Within DFT (PBEsol), Zn₂CuP₂O₈ [P1̄] (under biaxial strain of -2.4% in the (100) plane) is found to have a largest local magnetic moment (spin contribution) of 0.618 μ_B, an elastic strain energy of 6.746 meV per atom and an average in-plane stress (tensile positive) of -3.816 GPa.
Within TASK, Cu₅Ta₃ [P4/mmm] (ε_biax = +2.4% in the (001) plane, all other strains zero) is found to have a density of electronic states g(E) within roughly 0.2 eV on either side of the Fermi level of 0.831 states/eV per atom.